First-principles data

Crystal; Symmetry; Case; Theory; Work function φ [eV]
LaSnO; P4/nmm, tetragonal; (100)-oriented surface; r²SCAN; 2.7
La2InO; Cmcm; (101) surface; r²SCAN; 3.1